First-principles data

Formula & Symmetry & Case & Functional & Remark & Result \\
\hline
PtAuAg2 & P-6m2 & - & MACE-MPA-0 (machine-learned potential) & - & bulk modulus 131 GPa \\
GaAlPSb & P3m1 & neutral Al on the Ga site (Al_Ga) (site 3 of 3), 48 atoms per supercell & DFT (LDA) & - & calculated gap between filled and empty levels 0.000 eV \\
Ca2ZnSi2O7 & P-421m & Bi substituting for Zn, 1 in 4 & PET-OMat-S+D3(BJ) (machine-learned potential) & - & substitution energy 2.80 eV \\
TiTaMo2 & P4/mmm & Hf substituting for Ta, 1 in 8 & DFT-r2SCAN & - & density of states within about 0.4 eV of the Fermi level 1.218 states/eV per atom \\
Mg4Pd2Ag3 & P-3m1 & Zn substituting for Mg (next to 7 Ag, 4 Mg and 3 Pd), 1 in 16 & DFT-r2SCAN & - & lattice constant a 4.528 Å; lattice constant c 8.510 Å; mean distance from the doped site to its 14 nearest neighbours 2.967 Å; change in volume per atom -0.810 % \\
La5Ru3Ga2 & I213 & Zn on the Ga site (Zn_Ga), substituted fraction x = 1/8 & DFT-r2SCAN & - & substitution energy 0.61 eV \\
CaMgNi3O8 & Cm & - & DFT-PBEsol & - & formation energy -1.47 eV/atom \\
AlBP2(100) surface & Pmn21 & 8.6 Å thick film & DFT-HSE06 & - & ionization energy 5.79 eV \\
chalcopyrite lithium aluminum telluride & - & - & HISS & - & calculated widest gap near the Fermi level 3.354 eV; calculated gap between filled and empty levels 3.354 eV \\
Fr4TlBr5 & I4 & (100) surface, 11.3 Å film & DFT-PBEsol & - & electron affinity 1.44 eV \\
ScInGaN3 & C2 & neutral Ga vacancy defect (Vac_Ga) (site 1 of 2), 36-atom supercell, referenced to the pure elements & DFT-HSE06 & doubtful: it includes the strain energy of another functional's geometry & formation energy 6.55 eV \\
In2MnNiO6(010) surface & P21/c & 8.0 Å thick film & DFT-r2SCAN & - & surface energy 1.55 J/m2 \\
Hf3TaMn4 & P4/mmm & - & DFT-r2SCAN & doubtful & lowest optical phonon at the zone centre (negative if imaginary) -191.1 cm⁻¹ \\
Ag4Cu & - & (001) film, about 11 Å thick ({103} on the underlying tetragonal axes), with Zn for the outermost Ag & DFT-PBEsol & - & mean distance to the nearest neighbour 2.603 Å; height between the outermost atoms 9.483 Å; distance from a replaced site to the nearest atom of the rest of the film 2.643 Å \\
BaMg6Ag4 & P-6m2 & - & DFT-PBEsol & - & density of states within about 0.4 eV of the Fermi level 0.537 states/eV per atom \\
Zr4GaSnC2 & P-6m2 & neutral Zr on the Ga site (Zr_Ga), 32-atom supercell, referenced to the pure elements & DFT (LDA) & doubtful: it includes the strain energy of another functional's geometry & formation energy 1.61 eV \\